{"compound": "CrCoPt₂", "space_group": "P4/mmm", "method": "PBEsol+DMFT", "largest persistent d-electron local moment in the paramagnet [μ_B]": 2.761, "largest instantaneous d-shell moment m_inst [μ_B]": 3.245}
{"compound": "TiCo₄Au", "space_group": "F4̄3m", "system": "vanadium at the Ti position, substitution level 1/4", "method": "PBEsol+DMFT", "largest persistent d-electron local moment in the paramagnet [μ_B]": 0.672, "largest instantaneous d-shell moment m_inst [μ_B]": 2.082}
{"compound": "MgNi₂As", "space_group": "Cmcm", "system": "(010) surface plane, 9.6 Å slab", "method": "PBEsol+DMFT", "largest persistent d-electron local moment in the paramagnet [μ_B]": 0.051, "largest instantaneous d-shell moment m_inst [μ_B]": 0.944, "m*/m_band": 1.235}
{"compound": "CrAl8", "space_group": "I4/mmm", "system": "neutral H interstitial, 27-atom cell", "method": "PBEsol+DMFT", "largest persistent d-electron local moment in the paramagnet [μ_B]": 2.666, "largest instantaneous d-shell moment m_inst [μ_B]": 3.132}
{"compound": "2H-molybdenum diselenide", "system": "Ni_Mo, substitution level 1/8", "method": "PBEsol+DMFT", "largest persistent d-electron local moment in the paramagnet [μ_B]": 0.171, "largest instantaneous d-shell moment m_inst [μ_B]": 1.783}
{"compound": "V₂PtSi₂", "space_group": "P4/mbm", "system": "(100) surface plane, 6.2 Å slab", "method": "PBEsol+DMFT", "largest persistent d-electron local moment in the paramagnet [μ_B]": 0.461, "largest instantaneous d-shell moment m_inst [μ_B]": 1.984, "m*/m_band": 1.441}
{"compound": "Nb₃NiSe₆", "space_group": "P6₃22", "system": "Ga_Ni, substitution level 1/4", "method": "PBEsol+DMFT", "remark": "not the ground state", "largest persistent d-electron local moment in the paramagnet [μ_B]": 0.589, "largest instantaneous d-shell moment m_inst [μ_B]": 1.714}
{"compound": "HCoOCl", "space_group": "P63mc", "system": "Fe substituting for Co, 25% Fe", "method": "PBEsol+DMFT", "largest persistent d-electron local moment in the paramagnet [μ_B]": 3.871, "largest instantaneous d-shell moment m_inst [μ_B]": 3.887}